Calculated properties

monoclinic Y4Pt2O (yttrium platinum oxide) in #11; r2SCAN; interband ε2 (3 eV) 6.4; interband ε2 (5 eV) 6.7
orthorhombic Sr3Au4Ge4 (strontium gold germanide) in #71; r2SCAN; interband ε2 (3 eV) 6.4; interband ε2 (5 eV) 6.5
ScZr4As5 in Immm; r2SCAN; interband ε2 (0.5 eV) 50; interband ε2 (0.75 eV) 17; interband ε2 (1 eV) 11; interband ε2 (1.25 eV) 8.5; interband ε2 (1.5 eV) 8.2; interband ε2 (2 eV) 9.1
monoclinic ordered In2Se2.5S0.5 in #12; r²SCAN+rVV10; interband ε2 (3 eV) 9.1; interband ε2 (5 eV) 9.6